formula  space group  system  method  remark  result
Sn3ZnO4  #38  isolated sheet, 2 layers  PBE+D3  doubtful  electron affinity 3.29 eV
Sc6VTe2  #189  -  DFT-r2SCAN  -  calculated band gap 0.00 eV
Ti5Ge3  #193  H_i×, 32-atom cell  DFT-PBE  -  DOS near EF (about ±0.4 eV) 0.805 states/eV per atom
Sc4InN5  I4/mmm  (110) surface, 6.8 Å film  DFT-r2SCAN  -  average nearest-neighbor distance ⟨dNN⟩ 2.214 angstrom; vertical distance between the film's topmost and bottommost nuclei 4.648 angstrom; minimum nearest-neighbour distance 2.184 angstrom